First-principles data

With r²SCANh, we obtain for monoclinic sodium silver aluminum oxide Na₂AgAl₃O₆ (C2/c) (remark: doubtful: it includes the strain energy of another functional's geometry) an energy relative to the C2/m order with 67% unlike pairs of -7.229 meV/atom.

With HSEsol, we obtain for monoclinic Li₃SbNi₂O₆ (C2/c) (remark: doubtful: it includes the strain energy of another functional's geometry) an energy relative to the C2/m order with 67% unlike pairs of 107.4 meV/atom.